{"compound": "Ca3Mg4Y2", "space_group": "P-3m1", "system": "(10-11) surface, 12.9 Å film", "method": "r²SCAN+SOC", "E_vac − EF [eV]": 3.06}
{"compound": "Hf3Rh2PdGaAl2", "space_group": "Amm2", "system": "(010) surface, 12.4 Å film", "method": "hybrid DFT (HSE06)", "E_vac − EF [eV]": 4.19}
{"compound": "Ba3Au4", "system": "(010)-cut slab, about 12 Å thick", "method": "DFT (PBEsol)", "E_vac − EF [eV]": 2.72}
{"compound": "TiVSnS6", "space_group": "R3", "system": "two-dimensional (2D) nanosheet, 1 layer", "method": "vdW-DF3-opt1", "remark": "doubtful", "E_vac − EF [eV]": 5.99}
{"compound": "Co2AsTe2", "system": "sheet", "method": "DFT (PBEsol)", "E_vac − EF [eV]": 4.59}
{"compound": "half-Heusler TmPtSb", "system": "(110) surface, 4.6 Å film", "method": "DFT (r2SCAN)", "E_vac − EF [eV]": 3.54}
{"compound": "Rb2MnCu2Te4", "system": "(110)-cut slab, about 8 Å thick (on the ordered crystal's own axes), with Se for the outermost Te", "method": "SOGGA", "E_vac − EF [eV]": 4.00}
{"compound": "TaSi2C3", "space_group": "Cmc21", "system": "(110) surface, 9.8 Å film", "method": "hybrid DFT (HSE06)", "E_vac − EF [eV]": 3.38}
{"compound": "CrAl2", "space_group": "I41/amd", "system": "(001) surface, 11.5 Å film", "method": "DFT (PBEsol)", "E_vac − EF [eV]": 4.58}
{"compound": "Ti2Ag", "space_group": "I4/mmm", "system": "(100) surface, 5.8 Å film", "method": "r²SCAN+D3(BJ)", "E_vac − EF [eV]": 3.61}
{"compound": "NaSO2", "space_group": "P2/c", "system": "(001) surface, 14.4 Å film", "method": "DFT (r2SCAN)", "E_vac − EF [eV]": 4.09}
{"compound": "Ta3Mo", "system": "(001)-cut slab, about 11 Å thick ({332} on the underlying cubic axes), with Nb for the outermost Ta", "method": "HISS", "E_vac − EF [eV]": 3.88}
{"compound": "ZrTiSe2Te2", "system": "two-dimensional (2D) nanosheet", "method": "DFT (r2SCAN)", "E_vac − EF [eV]": 5.16}
{"compound": "HfFe4Ge2", "space_group": "P42/mnm", "system": "(100) surface, 6.9 Å film", "method": "HSE12s", "remark": "doubtful: the cells may be in different spin or electronic states, so their differences needn't come from the stated change", "E_vac − EF [eV]": 4.49}
{"compound": "NiPtBi2", "space_group": "P-3m1", "system": "(11-20) surface, 10.7 Å film", "method": "mBEEF", "E_vac − EF [eV]": 4.47}
{"compound": "ScPt2Si", "space_group": "Cmcm", "system": "(110) surface, 3.4 Å film", "method": "DFT (LDA)", "E_vac − EF [eV]": 3.09}